Calculations on Sr substituting for Y (15-fold site) in hexagonal Y₅As₃ in P6₃/mcm (substituted fraction x = 1/20) with r2SCAN yield a substitution energy E_sub of 0.7 eV.

With SOGGA, we obtain for Ga substituting for Be in cubic ZnBe₃Te₄ in P4̄3m (substituted fraction x = 1/12) (remark: doubtful: it includes the strain energy of another functional's geometry) a substitution energy E_sub of 1.2 eV.

Calculations on Au substituting for Be in orthorhombic CdBeSe₂ in Pmn2₁ (substituted fraction x = 1/8) with r2SCAN-L (remark: doubtful: it includes the strain energy of another functional's geometry) yield a substitution energy E_sub of 2.5 eV.

Calculations on P substituting for O (site 1 of 2) in RuC4O4 in Ibam (1 in 16) with rVV10 yield a substitution energy E_sub of 4.8 eV.

With HSE06, we obtain for Ni substituting for Al (site 3 of 4) in CaY3Al8 in R3m (1 in 32) a substitution energy E_sub of 0.1 eV.

With PBEsol, we obtain for Te substituting for P in tetragonal MgGeP₂ in I4̄2d (substituted fraction x = 1/16) a substitution energy E_sub of 0.9 eV.

With AM05, we obtain for Au substituting for Fe in cubic GaCo₂Fe in Fm3̄m (substituted fraction x = 1/8) (remark: doubtful: it includes the strain energy of another functional's geometry) a substitution energy E_sub of 1.4 eV.

Calculations on Zr substituting for Sc (site 2 of 3) in monoclinic Sc₅Si₆ in P2/m (substituted fraction x = 1/20) with r2SCAN yield a substitution energy E_sub of -0.2 eV.

Calculations on Pt substituting for Pd in rhombohedral Pd₃RhAs₈ in R3̄ (substituted fraction x = 1/6) with SevenNet-0 (machine-learned potential) yield a substitution energy E_sub of -0.6 eV.

With HSE06, we obtain for In substituting for Tl in tetragonal TlKTe₂ in I4/mcm (substituted fraction x = 1/8) a substitution energy E_sub of -0.9 eV.

With PBEsol, we obtain for vanadium substituting for Mo in GaMo₂C MAX phase in P6₃/mmc (substituted fraction x = 1/16) a substitution energy E_sub of -0.8 eV.

With HSE06, we obtain for Pd substituting for Mg in MgSiO₃ post-perovskite in Cmcm (substituted fraction x = 1/12) a substitution energy E_sub of 6.7 eV.

Calculations on Ti substituting for vanadium in hexagonal WV₂B₆ in P6/mmm (substituted fraction x = 1/6) with SCAN (remark: doubtful: it includes the strain energy of another functional's geometry) yield a substitution energy E_sub of -1.2 eV.

With LDA, we obtain for Bi substituting for Se in trigonal Ge₂SSe in P3m1 (substituted fraction x = 1/9) (remark: doubtful: it includes the strain energy of another functional's geometry) a substitution energy E_sub of 1.2 eV.

With vdW-DF2, we obtain for Co substituting for Pt (4-fold site) in orthorhombic Pt₃MnSr₂Si₄ in C222 (substituted fraction x = 1/9) (remark: doubtful: it includes the strain energy of another functional's geometry) a substitution energy E_sub of 1.2 eV.

With r2SCAN, we obtain for Rh substituting for Cu in stannite ZnCu₂GeS₄ (substituted fraction x = 1/8) a substitution energy E_sub of 1.6 eV.

Calculations on N substituting for P (next to 2 Ga and 2 In) in orthorhombic GaInPAs in Pmm2 (substituted fraction x = 1/8) with MACE-MPA-0 (machine-learned potential) yield a substitution energy E_sub of 1.2 eV.

Calculations on Cl substituting for Se in rhombohedral Bi₂PtSe in R3̄m (substituted fraction x = 1/7) with vdW-DF3-opt2 (remark: doubtful) yield a substitution energy E_sub of -1.0 eV.

Calculations on Sb substituting for S (site 2 of 2) in Sc2S3 in Fddd (1 in 24) with PBEsol (remark: doubtful) yield a substitution energy E_sub of 3.5 eV.

Calculations on Al substituting for Ge in Heusler FeCo2Ge in Fm-3m (1 in 8) with SevenNet-l3i5 (machine-learned potential) yield a substitution energy E_sub of -0.7 eV.

Calculations on Ta substituting for Zr in tetragonal In₂AgZr in P4/mmm (substituted fraction x = 1/8) with PBEsol (remark: doubtful) yield a substitution energy E_sub of 1.9 eV.

With HSE06, we obtain for P substituting for S (site 1 of 3) in hexagonal AlLa₃BeS₇ in P6₃ (substituted fraction x = 1/28) (remark: doubtful: it includes the strain energy of another functional's geometry) a substitution energy E_sub of 3.4 eV.

With HSE06, we obtain for Ti substituting for Sc (site 1 of 2) in Sc3SiS2 in C2/m (1 in 15) a substitution energy E_sub of 1.5 eV.

Calculations on Li substituting for Zn (site 4 of 5) in Mg3Zn5S5Se3 in Pm (1 in 10) with MACE-MPA-0+D3(BJ) (machine-learned potential) yield a substitution energy E_sub of -0.1 eV.

Calculations on As substituting for Si (site 5 of 13) in Sn3Si13 in Cm (1 in 26) with MS-PBEl (remark: doubtful: it includes the strain energy of another functional's geometry) yield a substitution energy E_sub of 0.6 eV.

With HSE06, we obtain for Re substituting for Mo (8-fold site) in a sheet of MoSTe (substituted fraction x = 1/12) (remark: doubtful: it includes the strain energy of another functional's geometry) a substitution energy E_sub of 1.6 eV.

Calculations on Ni substituting for Ag in monoclinic HgAgRbSe₂ in C2/m (substituted fraction x = 1/6) with SevenNet-0 (machine-learned potential) yield a substitution energy E_sub of 0.4 eV.

With HSE06, we obtain for Sb substituting for Sn in monoclinic SnAu₃P₇ in P2₁/m (substituted fraction x = 1/4) a substitution energy E_sub of 1.1 eV.

Calculations on Zn substituting for Ga (4-fold site) in orthorhombic Ga₃AgAu₄Sr₂ in C222 (substituted fraction x = 1/9) with r2SCAN yield a substitution energy E_sub of 0.2 eV.

With PBEsol, we obtain for Cu substituting for Hg (next to 3 S and 1 Te) in monoclinic Hg₂Cd₂S₃Te in Pm (substituted fraction x = 1/8) a substitution energy E_sub of 0.4 eV.

Calculations on Cu substituting for Rh in trigonal PtRh₂Mg₆ in P3̄m1 (substituted fraction x = 1/8) with PBEsol yield a substitution energy E_sub of 1.2 eV.

With PET-MAD-S 1.6 (machine-learned potential), we obtain for Sc substituting for Zr (site 1 of 2) in orthorhombic TiZr₃Hf₄ in Pmn2₁ (substituted fraction x = 1/12) a substitution energy E_sub of 0.0 eV.